Calculated properties

At the HSE06 level, LuAlNb2O8 (P1) shows an a-axis lattice constant of 3.856 Å, a cell parameter along the b axis of 6.644 Å and a unit-cell edge length c of 6.788 Å.
At the PBEsol level, a (11-20)-oriented surface of NiCo2Ru (P-6m2) (3.8 Å thick layer) shows an average DOS within approximately ±0.2 eV of the Fermi level of 1.510 states/eV per atom, a spin polarization near EF of -47.70 % and a largest atomic spin magnetic moment of 1.785 μ_B.